Computed values

[PBEsol] copper diffusion along the Σ=5 (001) twist boundary of face-centred cubic Ir (remark: the same calculation in r2SCAN missed its lab check): energy of the substitutional Cu above the most stable state of Cu there = 0.00 eV, energy of the pair of substitutional Cu and a vacancy on Ir sites above the most stable state of Cu there = 1.50 eV, energy of the Cu interstitial or interstitialcy above the most stable state of Cu there = 1.83 eV